First-principles data

Compound & Space group & System & Method & WF [eV] \\
\hline
V2HfTa2C5 & Imm2 & (010) surface, 6.6 Å film & DFT (PBEsol) & 3.8 \\